Calculated properties

crystal & space group & system & functional & result \\
\hline
monoclinic ZrO2 & - & vanadium dopant on a Zr site & DD-RSH-CAM & minimum V–O interatomic distance in charge state +1 1.67 Å; off-centre displacement of the V atom at charge +1 0.24 Å; minimum V–O interatomic distance in charge state 0 1.72 Å; off-centre displacement of the V atom at charge 0 0.27 Å; minimum V–O interatomic distance in charge state -1 2.02 Å; off-centre displacement of the V atom at charge -1 0.07 Å \\
low quartz (SiO2) & - & vanadium dopant on a Si site & DD-RSH-CAM & minimum V–O interatomic distance in charge state -2 1.98 Å; off-centre displacement of the V atom at charge -2 0.23 Å \\
anatase TiO2 & I41/amd & vanadium (V, which isn't a vacancy) on Ti's site & DD-RSH-CAM & minimum V–O interatomic distance in charge state +1 1.84 Å; off-centre displacement of the V atom at charge +1 0.01 Å; minimum V–O interatomic distance in charge state 0 1.88 Å; off-centre displacement of the V atom at charge 0 0.02 Å; minimum V–O interatomic distance in charge state -1 1.96 Å; off-centre displacement of the V atom at charge -1 0.03 Å \\
cubic Y2O3 & - & vanadium dopant on an Y site, substitutional on Wyckoff letter d (multiplicity 24), surrounded by 6 oxygen atoms averaging 2.28 Å away & DFT-r2SCAN & minimum V–O interatomic distance in charge state +2 1.78 Å; off-centre displacement of the V atom at charge +2 0.20 Å; minimum V–O interatomic distance in charge state -1 2.19 Å; off-centre displacement of the V atom at charge -1 0.08 Å \\
baddeleyite-type HfO2 & - & vanadium dopant on a Hf site & DD-RSH-CAM & minimum V–O interatomic distance in charge state +1 1.68 Å; off-centre displacement of the V atom at charge +1 0.22 Å; minimum V–O interatomic distance in charge state 0 1.82 Å; off-centre displacement of the V atom at charge 0 0.14 Å; minimum V–O interatomic distance in charge state -1 2.01 Å; off-centre displacement of the V atom at charge -1 0.06 Å \\
Si2ON2 & Cmc21 & vanadium (V, which isn't a vacancy) on Si's site & DFT-r2SCAN & minimum V–O interatomic distance in charge state 0 1.77 Å; off-centre displacement of the V atom at charge 0 0.10 Å; minimum V–O interatomic distance in charge state -1 1.83 Å; off-centre displacement of the V atom at charge -1 0.18 Å; minimum V–O interatomic distance in charge state -2 1.89 Å; off-centre displacement of the V atom at charge -2 0.36 Å \\